First-principles data

a-InGaZnO4 (6.9 OH/nm²), C atom (bonded to H, 2 C and Mg; C-C 1.39 to 1.47 Å, C-Mg 2.56 Å) of intact adsorbed MgCp2, at a coverage of 0.86/nm² by r2SCAN ΔSCF on r2SCAN+rVV10 geometries (remark: not checked against measurements; one small patch, and a learned potential made the glass; the surface is metastable, as it has a lower form; partly dissociated, with a bond stretched by over 18%; a bond of the surface opens) -> C 1s core-level shift (CLS) referenced to the C atom with H, 2 C and Mg neighbors in an isolated MgCp2 molecule -1.21 eV, initial-state part of the C 1s shift (relative to C bonded to H, 2 C and Mg in gaseous MgCp2) 0.12 eV, final-state (screening) part of the C 1s shift (relative to C bonded to H, 2 C and Mg in gaseous MgCp2) -1.33 eV